Simulation summary

With RPA@r2SCAN, we obtain for Ti2TaBi in P4/mmm a formation enthalpy of -0.15 eV per atom.
In the lab, V2O5 (orthorhombic, Pmmn) shows a formation enthalpy of -1551 kJ/mol (298 K). With GGA-PBEsol, we obtain for B-V2O5 in C2/c a formation enthalpy of -2.30 eV per atom.
Calculations on In4Al2NSb3As2 in Pm with mBEEF (remark: doubtful: it includes the strain energy of another functional's geometry) yield a formation enthalpy of -0.15 eV per atom.
With LDA, we obtain for TaNbPd10 in C2/m (remark: doubtful: it includes the strain energy of another functional's geometry) a formation enthalpy of -0.39 eV per atom.
Calculations on TiTa2NbC2 in Pm with MACE-MPA-0 (machine-learned potential) yield a formation enthalpy of -0.63 eV per atom.
Measurements on ICl (P21/c) find a formation enthalpy of -8.44 kcal/mol (α, 298 K). With r2SCAN+D3(BJ), we obtain for ICl in P21/c a formation enthalpy of -0.43 eV per atom.
Calculations on ZrTi2SSe5 in P3m1 with MS-PBEl (remark: doubtful: it includes the strain energy of another functional's geometry) yield a formation enthalpy of -1.23 eV per atom.
Calculations on In2AlNSb2 in P3m1 with BLYP (remark: doubtful: it includes the strain energy of another functional's geometry) yield a formation enthalpy of 0.01 eV per atom.